DFT results

Calculations on Ta (Im3̄m, cubic) (under a constant hydrostatic pressure of 8 GPa, in shear on (112) along [-1-11], other stresses relaxed, stress and strain counted from the hydrostatic state) with r²SCAN (remark: not checked against measurements; approximate; only a few wavevectors were tested) yield an ideal strength (true stress, limited by phonon instability) of 6.80 GPa and an engineering shear strain at which the crystal first becomes unstable of 16.0 %.

With r²SCAN, we obtain for Ru (P63/mmc) (under a constant hydrostatic pressure of 8 GPa, in tension along [0001], other stresses relaxed, stress and strain counted from the hydrostatic state) (remark: not checked against measurements; approximate; only a few wavevectors were tested) an ideal strength (true stress, limited by phonon instability) of 40.9 GPa and a nominal tensile strain at the onset of instability of 7.9 %.

With r²SCAN, we obtain for NTa (P6̄m2, hexagonal) (WC-type structure, in tension along [0001], other stresses relaxed) (remark: not checked against measurements; approximate; only a few wavevectors were tested) an ideal strength (true stress, limited by phonon instability) of 88.2 GPa and a nominal tensile strain at the onset of instability of 15.2 %.

Calculations on C (Fd3̄m, cubic) (under a constant hydrostatic pressure of 4 GPa, in tension along [100], other stresses relaxed, stress and strain counted from the hydrostatic state) with r²SCAN (remark: not checked against measurements; approximate; only a few wavevectors were tested) yield a true stress at the onset of the first instability (elastic) of 216.7 GPa and a nominal tensile strain at the onset of instability of 32.0 %.

Calculations on Al₂O₃ (R3̄c, rhombohedral) (corundum-type structure, in shear on (11-20) along [1-100], other stresses relaxed) with r²SCAN (remark: not checked against measurements; approximate; only a few wavevectors were tested) yield a true stress at the onset of the first instability (elastic) of 20.4 GPa and an engineering shear strain at which the crystal first becomes unstable of 17.1 %.

Calculations on Ir (Fm-3m) (under a constant hydrostatic pressure of 8 GPa, in shear on (111) along [11-2], other stresses relaxed, stress and strain counted from the hydrostatic state) with r²SCAN (remark: not checked against measurements; approximate; only a few wavevectors were tested) yield an ideal strength (true stress, limited by phonon instability) of 19.8 GPa and an engineering shear strain at which the crystal first becomes unstable of 11.2 %.

Calculations on AlRu (Pm3̄m, cubic) (in uniaxial strain normal to (110), lateral lattice held) with r²SCAN (remark: not checked against measurements; run without spin, though a magnetic state lies lower at the highest stress; approximate; only a few wavevectors were tested) yield an ideal strength (true stress, limited by phonon instability) of 36.1 GPa and a nominal tensile strain at the onset of instability of 17.3 %.

With r²SCAN, we obtain for Si3N4 (P63/m) (β-Si3N4-type structure, in biaxial tension in (11-20), equal strains in the plane, free along its normal) (remark: not checked against measurements; approximate; only a few wavevectors were tested) a true stress at the onset of the first instability (elastic) of 49.8 GPa and an equibiaxial engineering strain at the onset of instability of 16.3 %.

Calculations on AlNi (Pm3̄m, cubic) (in uniaxial strain normal to (100), lateral lattice held) with r²SCAN (remark: not checked against measurements; run without spin, though a magnetic state lies lower at the highest stress; approximate; only a few wavevectors were tested) yield an ideal strength (true stress, limited by phonon instability) of 24.5 GPa and a nominal tensile strain at the onset of instability of 19.5 %.

Calculations on O₂Si (P3₁21, trigonal) (α-quartz structure, in biaxial tension in (0001), equal strains in the plane, free along its normal) with r²SCAN (remark: not checked against measurements; approximate; only a few wavevectors were tested) yield an ideal strength (true stress, limited by phonon instability) of 50.1 GPa and an equibiaxial engineering strain at the onset of instability of 33.9 %.

With r²SCAN, we obtain for MoSi₂ (I4/mmm, tetragonal) (C11b structure, in compression along [100], other stresses relaxed) (remark: not checked against measurements; approximate; only a few wavevectors were tested) an ideal strength (true stress, limited by phonon instability) of 45.8 GPa and a critical engineering compressive strain εc for the first lattice instability of 10.8 %.